DFT results

## CuAu-ordered GaAlAs2 in P-4m2, no. 115, bismuth at the gallium position (Bi_{Ga}), alloy with ordered site occupancies
DD-RSH-CAM results
remark: spin-orbit coupling matters here, and is left out
(2+/+) level relative to the valence band maximum: 0.48 eV
(2+/+) level's depth below the conduction band minimum: 1.55 eV
(+/0) level relative to the valence band maximum: 0.95 eV
(+/0) level's depth below the conduction band minimum: 1.08 eV

## β-silicon nitride, cerium at the silicon position (Ce_{Si})
DD-RSH-CAM results
remark: less sure for a partly filled d or f shell; the carriers may be the host's own; a charge may not be stable; not checked against measurements
(-/3-) level relative to the valence band maximum: 6.43 eV
(-/3-) level's depth below the conduction band minimum: 0.45 eV

## wurtzite beryllia, zinc at the beryllium position (Zn_{Be})
r2SCAN with HSE06 band edges results
remark: the host's gap may be too narrow
(0/2-) level relative to the valence band maximum: 8.66 eV
(0/2-) level's depth below the conduction band minimum: 0.91 eV

## single Nb-for-W substitution in a freestanding 2H-WSe2 monolayer strained in plane to ε_xx = ε_yy = +2%
r2SCAN+rVV10 with spin–orbit coupling results
remark: a carrier spreads over the cell; such values missed their lab check
(0/-) level relative to the valence band maximum: 0.37 eV
(0/-) level's depth below the conduction band minimum: 0.80 eV
ε(0/-1) − E_vac: -4.80 eV

## monoclinic hafnium dioxide, nitrogen at the oxygen position (N_{O}), 3-fold Hf-coordinated O site, mean distance 2.08 Å, total magnetic moment 1 μB for q = 0 and 0 μB for q = -1, metastable configuration for q = -1
r2SCAN meta-GGA results
remark: one charge is never the lowest (negative U); this method missed its lab check
(0/-) level relative to the valence band maximum: 1.42 eV
(0/-) level's depth below the conduction band minimum: 3.16 eV

## cuprite dicopper oxide, chlorine-hydrogen pair (Cl_{O}–H_{i}), lowest-energy configuration for each charge state
HSEsol results
remark: not checked against measurements
(+/0) level relative to the valence band maximum: 0.39 eV
d(E_T − E_V)/dp, +1/0 level: -2 meV/GPa
pressure dependence of the (+1/0) level depth below E_C, d(E_C − E_T)/dP: 25 meV/GPa

## h-BN in P63/mmc, P on N's site
r2SCAN+rVV10 with HSE06 band edges results
remark: a charge may not be stable; may be too deep; the host's gap may be too narrow
(-/2-) level relative to the valence band maximum: 5.49 eV
(-/2-) level's depth below the conduction band minimum: 0.02 eV

## Zn_Sn point defect in suspended monolayer 1T-SnS2
rev-vdW-DF2 results
remark: one charge is never the lowest in HSE06 (negative U); such values missed their lab check
(0/-) level relative to the valence band maximum: 1.41 eV
(0/-) level's depth below the conduction band minimum: 0.07 eV
ε(0/-1) − E_vac: -5.53 eV
(-/2-) level relative to the valence band maximum: 1.56 eV
(-/2-) level's depth below the conduction band minimum: -0.08 eV
ε(-1/-2) − E_vac: -5.39 eV

## diamond-cubic Ge in Fd-3m, C on Ge's site next to interstitial H, net spin 1 μB at charge 0 and 0 μB at charge -1, in a metastable form at charge -1
HSE06 hybrid DFT results
(0/-) level relative to the valence band maximum: 0.59 eV
(0/-) level's depth below the conduction band minimum: 0.20 eV

## oxygen interstitial defect in a-In-Ga-O, In/Ga = 1/2, site relaxing to an O–O peroxide dimer in the 0 charge state, with neighbors Ga at 1.93 Å and In at 2.58 Å on one end, two In at 2.09 and 2.22 Å on the other
HSE06 hybrid DFT results
remark: a learned potential made the glass; not checked against measurements, and a related check on crystals missed; one site in one model
(0/2-) level relative to the valence band maximum: 1.74 eV

## zirconium oxide in P42/nmc, no. 137, argon at an interstitial site (Ar_{i})
G0W0 from r2SCAN + r2SCAN relaxation energies results
remark: a lower state may be missing; the carriers may be the host's own; the host's gap may be too narrow; the carriers probably lie mostly on the host's atoms; not converged with the cell's size; not checked against measurements
(0/-) level relative to the valence band maximum: 5.48 eV

## InGaZnO4 in P2/m, Si on Ga's site next to interstitial O, with its cations ordered, in its lowest form at each charge
HSE06 hybrid DFT results
remark: not checked against measurements
(+/-) level relative to the valence band maximum: 2.15 eV
d(E_T − E_V)/dp, +1/-1 level: -11 meV/GPa
pressure dependence of the (+1/-1) level depth below E_C, d(E_C − E_T)/dP: 34 meV/GPa

## low quartz (silicon dioxide), fluorine at an interstitial site (F_{i}), lowest-energy configuration for each charge state
DD-r2SCAN results
remark: not checked against measurements
(0/-) level relative to the valence band maximum: 3.91 eV
d(E_T − E_V)/dp, 0/-1 level: -21 meV/GPa
pressure dependence of the (0/-1) level depth below E_C, d(E_C − E_T)/dP: 150 meV/GPa

## interstitial La impurity in carbon-doped silicon oxide (SiCOH) with 2 CH3 per 3 Si, mean of per-cell minimum-energy sites
DD-PBE0 on r2SCAN geometries results
remark: not checked against measurements; the glass is a bond-switching model
(2+/+) level relative to the valence band maximum: 4.31 eV
(+/0) level relative to the valence band maximum: 7.56 eV

## carbon in Fd-3m, no. 227, nitrogen at an interstitial site (N_{i})
r2SCAN with HSE06 band edges results
remark: a lower state may be missing; the host's gap may be too narrow
(+/0) level relative to the valence band maximum: 0.77 eV
(+/0) level's depth below the conduction band minimum: 4.53 eV
(0/-) level relative to the valence band maximum: 4.04 eV
(0/-) level's depth below the conduction band minimum: 1.26 eV

## B-Ta2O5 in C2/c, P on O's site, on the 8f site with 2 Ta neighbours at a mean 1.92 Å
r2SCAN with HSE06 band edges results
remark: an unsure finite-size correction; the host's gap is unsure; this method missed its lab check
(7+/5+) level relative to the valence band maximum: 2.62 eV
(7+/5+) level's depth below the conduction band minimum: 2.12 eV

## cubic boron arsenide, silicon at the arsenic position (Si_{As})
HSE06 + a hydrogenic model with r2SCAN's band mass results
remark: not checked against measurements
(0/-) level relative to the valence band maximum: 0.07 eV
(0/-) level's depth below the conduction band minimum: 1.75 eV

## CaF2 in Fm-3m, H on F's site
DD-RSH-CAM results
remark: the host's gap may be too wide
(2+/0) level relative to the valence band maximum: 7.49 eV
(2+/0) level's depth below the conduction band minimum: 5.85 eV
(0/2-) level relative to the valence band maximum: 12.34 eV
(0/2-) level's depth below the conduction band minimum: 1.00 eV

## HZO in P21, no. 4, titanium at the zirconium position (Ti_{Zr}), alloy with ordered site occupancies
r2SCAN with HSE06 band edges results
remark: less sure for a partly filled d or f shell; the carriers may be the host's own; a charge may not be stable; the host's gap may be too narrow; this method missed its lab check
(2+/0) level relative to the valence band maximum: 0.82 eV
(2+/0) level's depth below the conduction band minimum: 4.89 eV

## 4H-silicon carbide, carbon-oxygen pair (C_{i}–O_{i}), lowest-energy configuration for each charge state
r2SCAN meta-GGA results
remark: not checked against measurements
(2+/+) level relative to the valence band maximum: 0.75 eV
d(E_T − E_V)/dp, +2/+1 level: 3 meV/GPa
pressure dependence of the (+2/+1) level depth below E_C, d(E_C − E_T)/dP: -1 meV/GPa

## Cl on As's site in free-standing monolayer arsenene (buckled honeycomb)
r2SCAN+rVV10 results
remark: the same atoms are lower as another defect; such values missed their lab check
(0/-) level relative to the valence band maximum: 1.60 eV
(0/-) level's depth below the conduction band minimum: 0.31 eV
ε(0/-1) − E_vac: -4.06 eV

## F_ad on free-standing ML phosphorene
r2SCAN+rVV10 results
remark: such values missed their lab check
(+/0) level relative to the valence band maximum: 0.18 eV
(+/0) level's depth below the conduction band minimum: 0.85 eV
ε(+1/0) − E_vac: -5.01 eV
(0/-) level relative to the valence band maximum: 0.95 eV
(0/-) level's depth below the conduction band minimum: 0.08 eV
ε(0/-1) − E_vac: -4.25 eV

## silicon, substitutional sulfur (S_{Si}), N↑ − N↓ equivalent to 1 μB at q = +1 and 0 μB at q = 0
r2SCAN meta-GGA results
remark: this method missed its lab check
(+/0) level relative to the valence band maximum: 0.58 eV
(+/0) level's depth below the conduction band minimum: 0.19 eV
experiment: Si (Fd-3m): defect level below the conduction band 0.109 eV (for S, donor, neutral S, optical), defect level below the conduction band 0.3 eV (single crystal, for S, S0 level (neutral sulfur), donor, thermal emission activation energy, DLTS Arrhenius plot)

## gallium interstitial in amorphous SiBCN with 8% hydrogen, mean of per-cell minimum-energy sites
DD-PBE0 on r2SCAN geometries results
remark: not checked against measurements; the glass is a bond-switching model; the guest binds to a flaw of the glass in some cells; a charge between them is left out, as it didn't stay on the guest
(3+/+) level relative to the valence band maximum: 1.07 eV